DFT results

Q: What does ωB97X-D3(BJ) give for the gas-phase addition of HI to WO2Cl2 to form WO(OH)Cl2I?
A: The reaction entropy at 298 K and 1 bar is -134.3 J/(mol K) and the zero-point contribution to the reaction enthalpy is 14.5 kJ/mol.

Q: What does DFT-r2SCAN give for an O atom (bonded to 3 In and 1 Ga; 2.89 Å from the defect) at an O vacancy holding one H (charge +1; as H on metal; the missing O was bonded to 2 In and 2 Ga; nearest metals Ga at 2.0 Å, In at 2.1 Å, Ga at 2.3 Å, In at 2.7 Å and Ga at 3.3 Å) in a-InGaO (In:Ga = 3:1) (remark: not checked against measurements; a learned potential made the glass; without the cell's charged background, about 0.2 eV higher per unit of positive charge; with the core hole its sign may differ)?
A: The initial-state O 1s binding-energy shift (relative to its element's mean in the defect-free film) is -0.24 eV and the initial-state O 1s binding-energy shift (relative to the same atom without the defect) is 0.10 eV.

Q: What does ωB97M-V//r2SCAN+rVV10 give for Mo(CO)6 adsorbed on a full inhibitor layer of 2,2,6,6-tetramethyl-3,5-heptanedione (enol) (bound by Hthd + OH* → C11H19O2* + H2O; 1.4 per nm²), less one molecule per cell, on non-crystalline SiO2 with 4.1 surface OH groups per square nanometer (1.45 nm² surface unit cell) (remark: not checked against measurements; one patch of a glass that a learned potential made; the slab has a lower form)?
A: The molecular adsorption energy (negative if bound) is -0.89 eV.

Task: estimate the B3LYP-D4/C-PCM result for the second transition state in the aqueous cleavage of the Si-Si bond of Si(SiH3)F2-SiH3 (a cluster model of silicon) by HF (6 further explicit waters, etchant at 1 mol/L, associative path; at this point: Si-Si breaks).
Answer: Si-Si distance (bond to the leaving group) 3.424 Å and magnitude of the imaginary frequency 70 cm-1

Task: estimate the r2SCAN-D4//ωB97X-D3(BJ) result for gaseous SiH3SiH (name: silylsilylene) (remark: not checked against measurements).
Answer: vertical electron affinity 1.75 eV, adiabatic electron affinity 1.90 eV and anion vertical detachment energy 1.97 eV

Task: estimate the r2SCAN+rVV10 result for a 6-atom Ti cluster on a free monolayer of MoS2, with one top S in 16 missing (lowest heaped or upright form).
Answer: shortest Ti-Ti distance within the cluster 2.56 Å, shortest distance to a surface S atom 2.30 Å, net Bader charge on the cluster 4.54 e, net Hirshfeld spin moment on the cluster 3.8 μB and adhesion energy against the free cluster frozen in this shape (positive if bound) 13.07 eV

Q: What does PBEsol on r2SCAN+rVV10 geometries give for (0001)-oriented wurtzite Al0.67Sc0.33N between shorted (111)-oriented platinum electrodes (8 cation planes thick, ordered alloy with zigzag chains of the rarer cation, fcc Pt strained to fit the film, abrupt single-domain model, with Si in place of all the outermost cations at its top interface, polarized away from the top interface) (remark: not checked against measurements)?
A: The shift of the top interface's electron barrier from the stoichiometric interface's is -0.12 eV.

Task: estimate the transition-state theory on HSE06-D3(BJ)//r2SCAN+rVV10 result for the reaction Si-H* + AlMe3 → Si-AlMe2* + CH4 (ligand exchange on a hydrogen-ended surface) on hydrogen-terminated (100) surface of Si0.5Ge0.5 (2×1 reconstruction, one H per dimer atom) (surface cell area 1.22 nm²) (remark: not checked against measurements; one random arrangement of the alloy).
Answer: log10 of the rate of crossing the barrier in s⁻¹ (from the gas at 1 Torr, per free site, 100 °C) -4.6, log10 of the rate of crossing the barrier in s⁻¹ (from the gas at 1 Torr, per free site, 200 °C) -3.6, log10 of the rate of crossing the barrier in s⁻¹ (from the gas at 1 Torr, per free site, 300 °C) -2.8, log10 of the rate of crossing the barrier in s⁻¹ (from the gas at 1 Torr, per free site, 400 °C) -2.3, log10 of the rate constant of crossing the barrier in s⁻¹ (from the adsorbed state, 100 °C) -0.1 and log10 of the rate constant of crossing the barrier in s⁻¹ (from the adsorbed state, 200 °C) 2.5

Q: What does ωB97M-V//ωB97X-D3(BJ) give for gaseous ZnH(OEt) (name: ethoxohydridozinc)?
A: The change in the cation's energy on relaxing from the neutral's geometry is -0.30 eV.

Q: What does LAK on r2SCAN geometries give for an O atom (bonded to 1 Ga and 3 Zn; 3.85 Å from the defect) at an O vacancy (charge 0; the missing O was bonded to 1 In, 1 Ga and 1 Zn; nearest metals In at 1.9 Å, Zn at 2.0 Å, Ga at 2.0 Å, Zn at 3.2 Å and Zn at 3.3 Å) in In-Ga-Zn oxide (amorphous, 1:1:4 metal atomic ratio) (remark: such values missed their lab check; a learned potential made the glass; it may ionize in a larger cell)?
A: The quadrupole coupling C_Q of ¹⁷O is 1.27 MHz.

Q: What does PBE0-D3(BJ) on r2SCAN+rVV10 geometries give for the reaction Hf-O + H2O → Hf-OH + H-O of one molecule with one Hf-O bond in HfSiO4 in the amorphous state (one typical reaction site, bond length 2.24 Å, first shell of the attacked Hf: 6 O, of the leaving O: 1 Si and 2 Hf at 104° and 127° to the bond) (remark: a learned potential made the glass; the attacked bond doesn't fully break)?
A: The calculated gap of the cell at Γ (at the transition state) is 6.75 eV and the calculated gap of the cell at Γ (in the product) is 6.81 eV.

Q: What does DFT-r2SCAN give for Cl substituting for Al at the Σ5 (310)[001] symmetric tilt grain boundary in θ-CuAl2 (most open Al substitutional site, solute coverage 1/0.91 nm⁻²) (remark: not checked against measurements)?
A: The segregation energy from a substitutional site in bulk CuAl2 (negative if bound) is -1.30 eV.

Task: estimate the rev-vdW-DF2 result for PtF5 (P2_1/c) (remark: open d shells are described poorly without a U).
Answer: shortest F-F distance 2.670 Å and shortest F-Pt distance 1.870 Å

Task: estimate the r2SCAN+rVV10 result for the reaction SiHCl(g) → SiHCl* (addition to dangling bonds; one Si atom bonds to the bare site) at a bare Si atom on otherwise H-covered 4H-SiC(11-20) (a neighbouring C bears H, 1.07 nm² cell) (remark: this method missed its lab check on barriers; no saddle was found).
Answer: activation barrier (from the start of the path) 0.00 eV

Task: estimate the r2SCAN+rVV10 result for wurtzite GaN with Lu on 33.3% of the cation sites (stress-free, one quasi-random Ga32Lu16N48 cell).
Answer: volume per cation site 25.69 Å³, c/a ratio 1.567 and mean internal parameter u 0.3875

Task: estimate the r2SCAN with HSE06 band edges result for a B interstitial defect in ordered Hf0.5Zr0.5O2 (P-1) (ordered structure, atoms exchanged with the bulk elements) (remark: a lower state may be missing; not checked against measurements).
Answer: formation energy with Fermi level in mid gap -0.12 eV and most stable charge with Fermi level in mid gap 3 e